DFT results

crystal & symmetry & system & experiment & theory & remark & result \\
\hline
monoclinic WO$_3$ & No. 14 & - & formation enthalpy = -841 kJ/mol (298 K) & TPSS & doubtful: it includes the strain energy of another functional's geometry & formation energy from the elements -2.06 eV per atom \\
RhPtAg & No. 10 & - & - & hybrid DFT (HSE06) & - & density of states N(E) averaged over approximately E$_F$ ± 0.4 eV 0.818 states/eV per atom \\
Ti$_3$CN$_2$ & No. 129 & (100) slab, 9.0 Å thin film & - & HSE12s & - & work function φ 3.26 eV \\
Nb$_6$Mn$_5$Ru & No. 71 & (001) slab, 12.9 Å thin film & - & PET-OMat-S (machine-learned potential) & - & surface energy per unit area 2.44 J/m^2 \\